tetragonal Bi₃O₂Se₃ in I4/mmm; r²SCAN+rVV10; step in the vacuum level across a free layer: 0.00 eV
trigonal PbZnCaAs₂ in P3̄m1; rev-vdW-DF2; step in the vacuum level across a free layer: 0.00 eV
Bi2Ge2S5 in P-3m1; vdW-DF3-opt2; step in the vacuum level across a free layer: 0.00 eV
orthorhombic MoTaTe₃I in Pmna; r²SCAN+rVV10; step in the vacuum level across a free layer: 0.00 eV
β′-As₂Te₃; r²SCAN+D4; step in the vacuum level across a free layer: 0.00 eV
hexagonal Mo₃ZrTe₆I₂ in P6₃/mmc; r²SCAN+rVV10; step in the vacuum level across a free layer: 0.00 eV